When lithium nickel vanadate (LiNiVO₄) (space group P4₁22) is calculated with r²SCAN+U, the formation energy is -2.13 eV atom⁻¹.

We ran r²SCAN+U+rVV10 on Ni(N₂)(NO₃)₂(210) surface (space group Pc) (remark: perhaps lowered by a distortion) and found that its surface formation energy is 0.28 J/m^2.

We ran r²SCAN+rVV10 on Sr₂₀Ag₃₃ (space group C2/m) and found that its magnetic moment is 0.00 μB/atom.

When TaReO₆ (space group P4/n) is calculated with HSE06, the theoretical E_g (direct) is 2.17 eV.

We ran r2SCAN on helium at an interstitial site (Heᵢ) in Pd₇Al₁₂ (space group Cm) and found that its change in total cell magnetisation on addition of one helium atom is 0.00 μ_B.

When LaAgOTe (space group P4/nmm) is calculated with r²SCAN+rVV10, the theoretical VBM–CBM gap is 2.02 eV.

When La3Mo2N6 (space group I4/mmm) is calculated with r2SCAN, the crystallographic density D_x is 7.19 g/cm3, the energy relative to competing phases is 50 meV atom⁻¹, the cohesion energy is 5.96 eV atom⁻¹ and the total density of states (TDOS) at E_F is 0.38 per eV per atom.

Experimentally, SrTa2O6 (Pnma) has a band gap of 4.4 eV (orthorhombic). We ran HSE06 on strontium metatantalate (SrTa₂O₆) (space group Pnma) and found that its theoretical E_g (direct) is 4.82 eV, its crystallographic density D_x is 7.63 g/cm3 and its energy relative to competing phases is -28 meV atom⁻¹.